Task: estimate the transition-state theory on HSE06-D3(BJ)//r2SCAN+rVV10 result for the reaction O-H* + Ru(EtCp)(dmpd) → O-Ru(EtCp)* + Hdmpd (Ru(EtCp)(dmpd) = (2,4-dimethylpentadienyl)(ethylcyclopentadienyl)ruthenium) at a full inhibitor layer of (dimethylamino)trimethylsilane (bound by SiMe3(NMe2) + H* → SiC3H9* + C2H7N; 2.8 per nm²), less one molecule per cell, on a-SiO2 slab with 4.1 surface OH per nm² (1.45 nm² cell, gas at 10 Pa) (remark: not checked against measurements; from a constrained structure, not a true saddle; one patch of a glass that a learned potential made; the slab has a lower form; the top may be a constrained point on the way into the layer; with estimated vibrations).
Answer: lg(r_net / s⁻¹) per site, competing pathways excluded, T = 150 °C -16.2, lg(r_net / s⁻¹) per site, competing pathways excluded, T = 250 °C -13.5 and lg(r_net / s⁻¹) per site, competing pathways excluded, T = 350 °C -11.7

Task: estimate the transition-state theory on ωB97M-V//r2SCAN+rVV10 result for the reaction O-H* + HfCp(NMe2)3 → O-Hf(C5H5)(NMe2)2* + HNMe2 (HfCp(NMe2)3 = (cyclopentadienyl)tris(dimethylamido)hafnium) at a full inhibitor layer of octylphosphonic acid (bound by OctPO3H2 + OH* → PC8H17O3* + H* + H2O; 5.0 per nm²), less one molecule per cell, on amorphous HfO2 with 6.7 OH per nm² (1.19 nm² cell, gas at 10 Pa) (remark: not checked against measurements; from a constrained structure, not a true saddle; one patch of a glass that a learned potential made; the final products' energy is unknown; the reference layer relaxed to a lower form; with estimated vibrations).
Answer: lg(r_net / s⁻¹) per site, competing pathways excluded, T = 150 °C -84.6, lg(r_net / s⁻¹) per site, competing pathways excluded, T = 250 °C -69.8 and lg(r_net / s⁻¹) per site, competing pathways excluded, T = 350 °C -59.8

Q: What does transition-state theory on rev-vdW-DF2//r2SCAN+rVV10 give for H2O adsorbed on a full inhibitor layer of N,N-dimethylaniline (bound by PhNMe2 → C8H10N* + ½ H2; 1.9 per nm²) on clean (0001) facet of Ru (1.57 nm² cell) (remark: r2SCAN+rVV10 missed its lab check on layers' densities and losses)?
A: The activation energy for molecular desorption from the Arrhenius equation at 250 °C is 0.29 eV, the log10 of the first-order rate constant for molecular desorption in s⁻¹ at 150 °C is 11.1, the log10 of the first-order rate constant for molecular desorption in s⁻¹ at 250 °C is 11.7, the log10 of the first-order rate constant for molecular desorption in s⁻¹ at 350 °C is 12.2 and the log10 of the first-order rate constant for molecular desorption in s⁻¹ at 450 °C is 12.5.

Task: estimate the optB88-vdW//r2SCAN+rVV10 result for the reaction HfI4 → HfI3* + I* at a full inhibitor layer of butylphosphonic acid (bound by BuPO3H2 → PC4H10O3* + ½ H2; 5.4 per nm²) on clean (111) facet of Cu (1.48 nm² cell) (remark: not checked against measurements; a product has no bond to the surface, and might desorb; a surface atom is drawn up, over an unknown barrier; includes a rearrangement of the surface; the inhibitors move aside, over an unknown barrier).
Answer: ΔE_rxn (separated reactants → adsorbed products) -0.79 eV